## CH3CN* → CH2CN* + H* on Ni/Si-terminated NiSi(111)
RPBE//rev-vdW-DF2 results
remark: not checked against measurements
reaction energy with each species adsorbed separately: -0.03 eV

## the reaction CH3NCH2* → CH3NCH* + H* on Si-terminated C49-TiSi2(021) (axes a < c < b)
optB88-vdW//rev-vdW-DF2 results
remark: not checked against measurements
reaction energy with each species adsorbed separately: -0.13 eV

## clean (110) surface of tungsten, reaction [C2H3O2]* + Mo(PhEt)2 → [C2H3O2]Mo(PhEt)* + PhEt (Mo(PhEt)2 = bis(ethylbenzene)molybdenum) at a full inhibitor layer of acetic acid (bound by AcOH → C2H3O2* + ½ H2; 7.4 per nm²), A = 1.48 nm² per cell
r2SCAN+rVV10 results
remark: not checked against measurements
final-state energy with products adsorbed, relative to reactants at infinite separation: 1.26 eV
ΔE_rxn (separated reactants → separated products): 1.32 eV

## reaction MoCp(CO)2(NO)* → MoCp(CO)(NO)* + CO* on Mo(110)
rev-vdW-DF2 results
remark: this method puts whole depositions too far uphill
reaction energy with each species adsorbed separately: -0.04 eV